Calculated properties

At the MACE-MPA-0 (machine-learned potential) level, stannite-type HgCu2GeS4 (uniaxial strain ε = -2.25% along [110]) shows an energy relative to the unstrained structure of 2.363 meV atom⁻¹ and a uniaxial stress (tension positive) of -1.634 GPa.